According to PBEsol+U, a C(O) center (site 1 of 3) in B-divanadium pentoxide in C2/c (5% C doping) has a net spin magnetisation per cell of 2 μB and a largest single-site spin moment (m_max) of 0.922 μB.

According to TM, a Pd(Cu) center in chalcopyrite copper aluminum selenide in I-42d (1 of 16 replaced) has a net spin magnetisation per cell of 1 μB and a largest single-site spin moment (m_max) of 0.463 μB.

At the DFT (PBEsol) level, a Sn(V) center in Li1 Se2 V1 in R3m (1 of 7 replaced) (remark: doubtful: the moment doesn't fit the electron count, so bands are partly filled on this k-mesh) shows a net spin magnetisation per cell of 0.778 μB and a largest single-site spin moment (m_max) of 0.163 μB.

According to DFT (PBEsol), a V(N)× center (site 2 of 4) in ordered In₀.₅Al₀.₅N in Pmn2₁ (32-site supercell) (remark: doubtful) has a net spin magnetisation per cell of 0.088 μB and a largest single-site spin moment (m_max) of 0.006 μB.

At the rMS-RPBEl level, Fe substituting for Mn in Cd2MnHgTe4 in Pmm2 (1 in 4) shows a net spin magnetisation per cell of 0.999 μB and a largest single-site spin moment (m_max) of 4.348 μB.

At the SCAN+rVV10 level, S substituting for O (site 5 of 5) in H2CuSeO5 in P-1 (1 in 20) shows a net spin magnetisation per cell of 4 μB and a largest single-site spin moment (m_max) of 0.737 μB.

According to DFT (PBEsol), Cd substituting for Ta in LaTaO4 in Cmc21 (1 in 4) has a net spin magnetisation per cell of 3 μB and a largest single-site spin moment (m_max) of 0.604 μB.

At the r2SCAN meta-GGA level, Sn substituting for P in In2Al2PAs3 in P-4m2 (1 in 4) (remark: doubtful: the k-mesh, or the interpolation on it, may be too coarse) shows a net spin magnetisation per cell of 0.333 μB and a largest single-site spin moment (m_max) of 0.075 μB.

At the r2SCAN+rVV10 level, a Fe(V) center in vanadyl molybdate in P4/n (1 of 4 replaced) shows a net spin magnetisation per cell of 7 μB and a largest single-site spin moment (m_max) of 3.735 μB.

According to BLYP, a neutral H vacancy in K3H2F in I4/mmm (30-atom cell) has a net spin magnetisation per cell of 1.001 μB and a largest single-site spin moment (m_max) of 0.018 μB.

According to DFT (PBEsol), Pt substituting for V in YVO4 in I41/amd (16.7% Pt) has a net spin magnetisation per cell of 1.002 μB and a largest single-site spin moment (m_max) of 0.434 μB.

At the r2SCAN meta-GGA level, a Sn(As)× center in As4 Cd1 Sn2 Zn1 in I-4 (40-site supercell) (remark: doubtful) shows a net spin magnetisation per cell of 0.270 μB and a largest single-site spin moment (m_max) of 0.048 μB.

According to r2SCAN+rVV10, a V(S)× center (2-fold site) in Bi2 Ge1 Mn1 S6 in R3 (30-site supercell) (remark: not the ground state; doubtful: the cells may differ in a second way, such as a distortion that only some of them made, so their differences needn't come from the stated change) has a net spin magnetisation per cell of 13.01 μB and a largest single-site spin moment (m_max) of 4.287 μB.

According to HSE06 hybrid DFT, a V(Bi)× center in Bi1 Ge1 Na1 Te3 in P3m1 (24-site supercell) (remark: doubtful) has a net spin magnetisation per cell of 1 μB.

According to DFT-LDA, Ga substituting for Mg in MgCN2 in R-3m (6.25% Ga) has a net spin magnetisation per cell of 0.924 μB and a largest single-site spin moment (m_max) of 0.442 μB.

At the MS-B86bl level, a C(N) center (site 3 of 3) in Al2 Ga4 N5 P1 in R3 (1 of 10 replaced) (remark: doubtful: the moment doesn't fit the electron count, so bands are partly filled on this k-mesh) shows a net spin magnetisation per cell of 0.750 μB and a largest single-site spin moment (m_max) of 0.164 μB.

According to r2SCAN+rVV10, Al substituting for Zn in Cs2MnZnF6 in Fm-3m (1 in 4) (remark: doubtful: the moment doesn't fit the electron count, so bands are partly filled on this k-mesh) has a net spin magnetisation per cell of 20.41 μB and a largest single-site spin moment (m_max) of 4.473 μB.

At the r2SCAN meta-GGA level, a vanadium atom occupying a Hf lattice site in t-hafnium(IV) oxide (1 of 16 replaced) shows a net spin magnetisation per cell of 1 μB and a largest single-site spin moment (m_max) of 0.818 μB.

According to optB86b-vdW, a Mg(Ge) center in half-Heusler TiPtGe in F-43m (1 of 8 replaced) (remark: doubtful: the moment doesn't fit the electron count, so bands are partly filled on this k-mesh) has a net spin magnetisation per cell of 1.794 μB and a largest single-site spin moment (m_max) of 0.457 μB.

According to r2SCAN meta-GGA, a Zn(Ge) center (6-fold site) in orthorhombic CaGe₂O₅ (1 of 8 replaced) has a net spin magnetisation per cell of 2 μB and a largest single-site spin moment (m_max) of 0.405 μB.

According to BLYP, a V(Si)× center (site 1 of 2) in Ge7 Si4 Sn3 in R3 (28-site supercell) (remark: doubtful) has a net spin magnetisation per cell of 0.001 μB.

According to r2SCAN+D3(BJ), a Sn(V) center in Ca1 Na1 O4 V1 in Cmcm (1 of 4 replaced) has a net spin magnetisation per cell of 1 μB and a largest single-site spin moment (m_max) of 0.351 μB.

According to DFT (PBEsol), a Cu(Ge) center in germanium disulphide in I-42d (1 of 10 replaced) has a net spin magnetisation per cell of 0.972 μB and a largest single-site spin moment (m_max) of 0.111 μB.

According to r2SCAN+D3(BJ), a V(As)× center (site 5 of 7) in Al4 As7 In4 P1 in R3m (48-site supercell) (remark: doubtful: the moment doesn't fit the electron count, so bands are partly filled on this k-mesh) has a net spin magnetisation per cell of 0.875 μB and a largest single-site spin moment (m_max) of 0.094 μB.

At the vdW-DF-C09 level, a Sr(Rb) center in Br4 Mn1 Rb2 in I4/mmm (1 of 8 replaced) (remark: doubtful) shows a net spin magnetisation per cell of 0.059 μB and a largest single-site spin moment (m_max) of 4.225 μB.

At the HSE12s level, Lu substituting for Mo in MgMoN2 in P63/mmc (1 in 8) (remark: doubtful) shows a net spin magnetisation per cell of 0.778 μB and a largest single-site spin moment (m_max) of 0.202 μB.

According to DFT (PBEsol), Se substituting for Cu in stannite Cu2HgGeS4 in I-42m (1 in 8) (remark: doubtful) has a net spin magnetisation per cell of 0.333 μB and a largest single-site spin moment (m_max) of 0.071 μB.

According to HSE12, Bi substituting for Pb in MgPbSn2Te4 in P2/m (1 in 4) (remark: doubtful) has a net spin magnetisation per cell of 1 μB and a largest single-site spin moment (m_max) of 0.290 μB.

At the HSE03 level, a vanadium atom occupying a Mo lattice site in Al4 Cu1 Mo1 in P4/mmm (1 of 4 replaced) (remark: doubtful) shows a net spin magnetisation per cell of 0.477 μB.

According to WC, a Ti(Al) center in sodalite-type C4A3 (1 of 12 replaced) has a net spin magnetisation per cell of 0.915 μB and a largest single-site spin moment (m_max) of 0.735 μB.

At the HSE06 hybrid DFT level, a Bi(V) center in Mg1 O4 V2 in I4₁/amd (1 of 8 replaced) shows a net spin magnetisation per cell of 2 μB and a largest single-site spin moment (m_max) of 1.642 μB.

At the rev-vdW-DF2 level, a Ga(Sn) center in calcium metastannate in R-3 (25% Ga doping) shows a net spin magnetisation per cell of 0.997 μB and a largest single-site spin moment (m_max) of 0.147 μB.